Compound & System & Theory & Result \\
\hline
gaseous AlMe(OiPr) & name: isopropoxo(methyl)aluminium & ωB97X-D3(BJ) & Hirshfeld atomic charge of Al 0.40 e; net Hirshfeld charge on the Me ligand -0.16 e; sum of Hirshfeld atomic charges over the isopropoxido ligand -0.25 e; spin population (Hirshfeld) of the aluminum atom 0.78; Hirshfeld-partitioned spin population of the methyl fragment 0.14; spin population on the O-i-Pr fragment from Hirshfeld analysis 0.08 \\
gaseous AlMe(tBu) & name: (tert-butyl)(methyl)aluminium & ωB97X-D3(BJ) & Hirshfeld atomic charge of Al 0.35 e; net Hirshfeld charge on the Me ligand -0.19 e; total Hirshfeld charge of the C(CH₃)₃ moiety -0.16 e; spin population (Hirshfeld) of the aluminum atom 0.76; Hirshfeld-partitioned spin population of the methyl fragment 0.10; Hirshfeld spin population on the tert-butyl ligand 0.14 \\